Calculated properties

At the optPBE-vdW level, intermetallic NiCo6Ag (space group P4/mmm, no. 123) (at 6 GPa) shows a computed band gap of 0.00 eV.
According to evGW0@PBEsol, AlGa7Se7Te (space group P3m1, no. 156) has a computed band gap of 1.61 eV.